Calculations on the calcium copper silicide Ca₃Cu₂Si₄ (space group No. 12) with DFT (r2SCAN) yield a CIELAB lightness L* of 70, a redness (a*) of -1, a CIELAB b* of 2 and a CIELAB chroma C* of 2.
With DFT (r2SCAN), we obtain for MnZnGa2 (space group P4/mmm) a CIELAB lightness L* of 83, a redness (a*) of 2, a CIELAB b* of 0.00 and a CIELAB chroma C* of 2.
With DFT (r2SCAN), we obtain for Ag₆Zn₆Ga intermetallic (space group No. 191) a CIELAB lightness L* of 89, a redness (a*) of 2, a CIELAB b* of 0.00 and a CIELAB chroma C* of 2.
Calculations on La2MgZn5 (space group Cmcm) with DFT (r2SCAN) yield a CIELAB lightness L* of 82, a redness (a*) of -2, a CIELAB b* of 0.00 and a CIELAB chroma C* of 2.
Calculations on TaGeSi (space group No. 153) with DFT (r2SCAN) yield a CIELAB lightness L* of 79, a redness (a*) of -4, a CIELAB b* of 0.00 and a CIELAB chroma C* of 4.
Calculations on the lanthanum gold silicide La₃Au₄Si₂ (space group No. 12) with DFT (r2SCAN) yield a CIELAB lightness L* of 75, a redness (a*) of 2, a CIELAB b* of 8 and a CIELAB chroma C* of 9.
Calculations on the titanium nickel germanide TiNi₅Ge (space group No. 123) with DFT (r2SCAN) yield a CIELAB lightness L* of 85, a redness (a*) of -3, a CIELAB b* of 4 and a CIELAB chroma C* of 5.
Calculations on the strontium copper gold arsenide Sr₂CuAu₃As₄ (space group No. 115) with DFT (r2SCAN) yield a CIELAB lightness L* of 70, a redness (a*) of 2, a CIELAB b* of -2 and a CIELAB chroma C* of 3.
Calculations on the tin iridium sulfide SnIrS₃ (space group No. 11) with r2SCAN+rVV10 yield a CIELAB lightness L* of 70, a redness (a*) of 5, a CIELAB b* of 5 and a CIELAB chroma C* of 7.
With DFT (r2SCAN), we obtain for BaPd₄SbAs₂ (space group No. 123) a CIELAB lightness L* of 75, a redness (a*) of 6, a CIELAB b* of 16 and a CIELAB chroma C* of 17.
With DFT (r2SCAN), we obtain for V₅Mo₄Rh intermetallic (space group No. 123) a CIELAB lightness L* of 82, a redness (a*) of 2, a CIELAB b* of 2 and a CIELAB chroma C* of 3.
Calculations on ScZr₂Ru intermetallic (space group No. 44) with DFT (r2SCAN) yield a CIELAB lightness L* of 79, a redness (a*) of 0.00, a CIELAB b* of 4 and a CIELAB chroma C* of 4.
Calculations on ZrNiSn intermetallic (space group No. 186) with DFT (r2SCAN) yield a CIELAB lightness L* of 76, a redness (a*) of 0.00, a CIELAB b* of 4 and a CIELAB chroma C* of 4.
With DFT (r2SCAN), we obtain for Sr3Ga3Si (space group C2/m) a CIELAB lightness L* of 75, a redness (a*) of 0.00, a CIELAB b* of 1 and a CIELAB chroma C* of 1.
With DFT (r2SCAN), we obtain for CaMg₅ intermetallic (space group No. 216) a CIELAB lightness L* of 95, a redness (a*) of -1, a CIELAB b* of 2 and a CIELAB chroma C* of 2.
With r2SCAN+rVV10, we obtain for LaAuSbS (space group No. 166) a CIELAB lightness L* of 68, a redness (a*) of -2, a CIELAB b* of -3 and a CIELAB chroma C* of 3.